First-principles data

MgO, Tc atom occupying a Mg lattice site (Tc_Mg), charge +2, spin 3/2, about Oh symmetry, nucleus: Tc with 6 O at 2.02 Å, part of the defect and with the most spin | DD-PBE0 on HSE06 geometries | site spin magnetisation (Voronoi-cell integration): 2.416 electrons